Computed values

| Crystal | Symmetry | System | Method | Remark | Mean absolute value of the on-site magnetic moments m<sub>i</sub> [μB] | Maximum absolute atomic magnetic moment [μB] |
|---|---|---|---|---|---|---|
| nickel monoaluminide | Pm-3m, No. 221 | random substitution of aluminum by tantalum, 6.1 per 100 lattice sites, or 12% of the Al sites, begun with parallel moments | r²SCAN on PBEsol geometries | this functional tends to overestimate metals' moments | 0.00 | 0.23 |
| trinickel aluminide | Pm-3m, No. 221 | random substitution of nickel by aluminum, 12.0 per 100 lattice sites, or 16% of the Ni sites, begun with parallel moments | r²SCAN on PBEsol geometries | any ferromagnetism of this host is weak, and may not be real; this functional tends to overestimate metals' moments | 0.00 | 0.00 |
| V3Si | Pm-3n | randomly placed V vacancies, 6.2 per 100 lattice sites, or 8% of the V sites, begun with parallel moments | PBEsol | - | 0.00 | 0.04 |
| ScSi | Cmcm | randomly placed Si vacancies, 6.2 per 100 lattice sites, or 12% of the Si sites, begun with parallel moments | r²SCAN on PBEsol geometries | from only two cells; this functional tends to overestimate metals' moments; relaxed without spin | 0.02 | 0.30 |